ordered Cs0.25Rb0.75CO (Amm2, no. 38) by MACE-MPA-0 (machine-learned potential) (remark: doubtful: the cell and its end members may not have kept one structure) => energy relative to the composition-weighted average of CsCO and RbCO in their I4/mmm forms 6.657 meV/atom
(10-10)-oriented Pb2MgSe3 surface (P-3m1, no. 164), t_film = 3.6 Å by HSE06 => calculated electronic band gap 1.6 eV
MgLa2Rh3Ge4 (P-4m2), K substituting for La, 1 in 8 by optB88-vdW => electronic DOS in a window of about ±0.4 eV centered on the Fermi energy 0.612 states/eV per atom
UOS (P4/nmm) by r2SCAN+SOC => net magnetic moment μ 0.6 μB/atom
(11-20)-oriented Ge3Si2C surface (P3m1, no. 156), t_film = 9.2 Å by GGA-PBEsol => work function φ 4.5 eV
Mo5WN6 (R32, no. 155), neutral tungsten vacancy defect, 48-atom supercell, elemental reference states by LDA (remark: doubtful: it includes the strain energy of another functional's geometry) => formation enthalpy -0.4 eV
Cd2CaCs2S4 (C2/m, no. 12) by HSE06 => calculated lowest direct band-gap energy E_dir 2.992 eV
TiV2Mo (F-43m), (110) surface, 6.5 Å film by HSE06 (remark: doubtful: it includes the strain energy of another functional's geometry) => surface energy γ 2.4 J/m^2
FeSi-type AlPt, magnesium substitutional on aluminum, 12.5% Mg substitution by r2SCAN+SOC => electronic DOS in a window of about ±0.4 eV centered on the Fermi energy 0.301 states/eV per atom
(010)-oriented GaCuV2 surface (P21/m, no. 11), t_film = 9.4 Å by r2SCAN+rVV10 => work function φ 4.0 eV
CoNi2Al2, (10-11) film, about 9 Å thick (on the ordered crystal's own axes) by r²SCAN => calculated electronic band gap 0.0 eV
Sn7Fe3 (Im-3m, no. 229), neutral iron vacancy defect, 40-atom simulation cell by r2SCAN+SOC => calculated occupied-unoccupied gap 0.000 eV